First-principles data

crystal  case  functional  remark  result
methylated amorphous SiO2 with 2.8 Si-CH3/nm² and 1.4 OH/nm² (model of SiOCH)  reaction C4H10O3P* + H2 → BuPO3H2 + H* at a full inhibitor layer of butylphosphonic acid (bound by BuPO3H2 + OH* → PC4H10O3* + H2O; 0.7 per nm²), 1.45 nm² periodic slab, gas held at 10 Pa  transition-state theory on rev-vdW-DF2//r2SCAN+rVV10  r2SCAN+rVV10 missed its lab check on layers' densities and losses; one patch of a glass that a learned potential made; the slab may have a lower form  Arrhenius activation energy of the reaction from the adsorbed state at 250 °C 1.56 eV; log10 of the forward rate constant from the adsorbed state (s⁻¹) at 250 °C -4.7; log10 of the rate constant of the reverse reaction in s⁻¹ at 250 °C 6.6; lg of the reactive collision probability at the surface at 250 °C -18.0
amorphous Si3N4 with 4.3 NH2 and 4.3 NH per 100 Å² of surface  reaction [C5H7O2]* + Mo(NtBu)2(NMe2)2 → NMe2* + [C5H7O2]Mo(NtBu)2(NMe2) (Mo(NtBu)2(NMe2)2 = bis(tert-butylimido)bis(dimethylamido)molybdenum) at a full inhibitor layer of acetylacetone (enol) (bound by Hacac + NH2* → C5H7O2* + NH3; 3.4 per nm²), 1.16 nm² periodic slab, gas held at 10 Pa  transition-state theory on r2SCAN+rVV10  not checked against measurements; crowded by its periodic images; from a constrained structure, not a true saddle; its edge-sharing tetrahedra may be unusually reactive; one patch of a glass that a learned potential made; the slab has a lower form; with estimated vibrations  Arrhenius activation energy of the reaction from the adsorbed state at 250 °C 5.55 eV; log10 of the prefactor of the reaction from the adsorbed state in s⁻¹ at 250 °C 10.7; log10 of the forward rate constant from the adsorbed state (s⁻¹) at 250 °C -42.8